## hexagonal LiTbGe in P-62m, No. 189
r2SCAN meta-GGA results
average net Bader charge per Li atom: 0.84 e
average net Bader charge per Tb atom: 1.46 e
average net Bader charge per Ge atom: -2.30 e